the perovskite phase of PbTiO$_{3}$ ((111) film, ε$_{∥}$ = 0% (biaxial), Cm, pc axes a ≤ b ≤ c, single domain at 0 K, clamped) was studied in r2SCAN+rVV10 with PBEsol's Born charges and ε∞ (remark: this method missed its lab check; the cell is polar, so this may be a frozen ferroelectric's response; r2SCAN+rVV10 missed a lab check of how strain shifts anatase's soft mode), where its out-of-plane polarization change ΔP$_{⊥}$ under a field of 1 MV/cm applied in the softer sense equals 20.96 μC/cm² and its out-of-plane W$_{st}$ at 1 MV/cm (softer field polarity) equals 11.15 J/cm³.
Within GGA-PBEsol, the perovskite phase of KNbO$_{3}$ (-2% biaxially strained (110) film, Amm2 structure, pseudocubic axes ordered a ≤ b, single domain, 0 K, at fixed strain) (remark: the same calculation in r2SCAN+rVV10 missed its lab check; the cell is polar, so this may be a frozen ferroelectric's response; r2SCAN+rVV10 missed a lab check of how strain shifts anatase's soft mode) is found to have an out-of-plane polarization change ΔP$_{⊥}$ under a field of 1 MV/cm applied in the softer sense of 2.57 μC/cm² and an out-of-plane W$_{st}$ at 1 MV/cm (softer field polarity) of 1.32 J/cm³.